{"compound": "MgBr2", "system": "sheet", "method": "HSE06@PBE", "computed band gap E_g [eV]": 6.07}
{"compound": "yttrium orthoaluminate", "space_group": "R-3c", "method": "GW (G0W0 from PBE)", "computed band gap E_g [eV]": 7.15}
{"compound": "C2 Si1 Zr1", "space_group": "P3m1", "system": "P3m1 atomic arrangement with 25% mixed pairs", "method": "DFT-PBE", "computed band gap E_g [eV]": 0.28}
{"compound": "H6 Hg1 Sr2", "space_group": "I4/mmm", "system": "with the lattice vectors of Ba2HgH6", "method": "hybrid DFT (HSE06)", "computed band gap E_g [eV]": 0.81}
{"compound": "copper aluminium diselenide", "space_group": "Amm2", "system": "under biaxial strain of +2% in the (001) plane, other dimensions fixed", "experiment": "unstrained CuAlSe2 (chalcopyrite, I-42d): band gap 2.7 eV (298 K)", "method": "rev-vdW-DF2", "computed band gap E_g [eV]": 0.00}
{"compound": "carbon dioxide", "space_group": "P6222", "method": "hybrid DFT (HSE06)", "computed band gap E_g [eV]": 8.50}
{"compound": "Zn2Sn3O8", "space_group": "C2/m", "system": "at 1.5 GPa", "method": "PBE+D3(BJ)", "computed band gap E_g [eV]": 1.22}
{"compound": "Al2 Ga1 O6 Y1", "space_group": "R32", "method": "AM05", "computed band gap E_g [eV]": 2.68}
{"compound": "Al1 Ga1 In2 N4", "space_group": "P3m1", "system": "P3m1 atomic arrangement with 10% mixed pairs", "method": "HSE06@PBE", "computed band gap E_g [eV]": 1.15}
{"compound": "Au1 Cl6 Mn1 Rb2", "space_group": "P-3m1", "method": "DFT-PBE", "computed band gap E_g [eV]": 0.00}
{"compound": "Bi1 Nb1 O2", "space_group": "R-3m", "method": "rSCAN", "computed band gap E_g [eV]": 0.00}
{"compound": "WTa5Cr2N8", "space_group": "C2/m", "system": "spins ferromagnetic", "method": "DFT-PBEsol", "computed band gap E_g [eV]": 0.00}
{"compound": "ordered CdSe0.5S0.5", "space_group": "P-4m2", "system": "uniaxial strain ∥ [100]: +2%, transverse dimensions constant", "method": "PBE+D3(BJ)", "computed band gap E_g [eV]": 0.73}
{"compound": "C2 Ta1 W1", "space_group": "P4/mmm", "method": "optB86b-vdW", "computed band gap E_g [eV]": 0.00}
{"compound": "indium(I) chloride", "system": "2D form", "method": "HSE06@PBE", "computed band gap E_g [eV]": 3.43}
{"compound": "Hf2ZrSe6", "space_group": "P-3m1", "system": "+1.2% biaxial strain in the (0001) plane", "method": "PBE0", "computed band gap E_g [eV]": 1.51}
{"compound": "γ-tin(IV) nitride", "system": "+3.6% shear, axes [110] and [001]", "experiment": "unstrained Sn3N4 (γ, spinel, Fd-3m): band gap 1.6 eV (direct, approximate)", "method": "DFT-PBE", "remark": "doubtful: the gap is so narrow that the bands may be crossed or inverted", "computed band gap E_g [eV]": 0.11}
{"compound": "MgZn2S2Se", "space_group": "P3m1", "system": "+3% biaxial strain in the (0001) plane", "method": "GW (G0W0 from PBEsol)", "computed band gap E_g [eV]": 2.44}
{"compound": "Ba3 O9 Sr1 Ta2", "space_group": "P-3m1", "method": "HSE06@PBE", "computed band gap E_g [eV]": 5.22}
{"compound": "ZrCl3", "space_group": "P-31m", "method": "DFT (LDA)", "computed band gap E_g [eV]": 0.00}
{"compound": "β-Ga2O3", "space_group": "C2/m", "experiment": "band gap 4.8 eV", "method": "DFT-PBEsol", "computed band gap E_g [eV]": 2.22}
{"compound": "orthorhombic tridymite (SiO2)", "space_group": "C2221", "experiment": "SiO2 (hexagonal, P3121): band gap 8.9 eV (direct)", "method": "vdW-DF-cx", "computed band gap E_g [eV]": 5.77}
{"compound": "Co1 Ir2", "space_group": "P-3m1", "system": "(0001) plane strained biaxially by +2%", "method": "DFT-PBEsol", "computed band gap E_g [eV]": 0.00}
{"compound": "ordered W0.5Mo0.5S3", "space_group": "P4mm", "method": "DFT-PBEsol", "computed band gap E_g [eV]": 0.00}
{"compound": "Co2 Fe3 Ni7", "space_group": "Pmm2", "system": "under biaxial strain of +3.6% in the (001) plane, other dimensions fixed", "method": "DFT-PBEsol", "computed band gap E_g [eV]": 0.00}
{"compound": "Ga1 In1 O6 Sc2", "space_group": "R3", "system": "(0001) plane strained biaxially by -0.75%", "method": "DFT-PBEsol", "computed band gap E_g [eV]": 3.77}
{"compound": "ordered Sn0.5Ge0.5Se2", "space_group": "P21/c", "method": "PW91", "computed band gap E_g [eV]": 0.00}
{"compound": "NaCl-type hafnium monocarbide", "system": "pressurized to 3 GPa", "method": "RPBE", "computed band gap E_g [eV]": 0.00}
{"compound": "K1 Li1 Nb2 O6", "space_group": "R3m", "system": "under biaxial strain of +1.6% in the (0001) plane, other dimensions fixed", "method": "DFT (r2SCAN)", "computed band gap E_g [eV]": 2.47}
{"compound": "C2 Hf3", "space_group": "P63/mmc", "system": "with the lattice vectors of Ti3C2", "method": "DFT-PBE", "computed band gap E_g [eV]": 0.00}
{"compound": "CaCdBr4", "space_group": "C2/m", "system": "on the lattice of CaCdCl4", "method": "HSEsol", "computed band gap E_g [eV]": 4.14}
{"compound": "O4 Pb1 Sn3", "system": "2D form, uniaxially strained in-plane by +1.6%, normal to a shortest lattice vector", "method": "DFT-PBEsol", "computed band gap E_g [eV]": 2.64}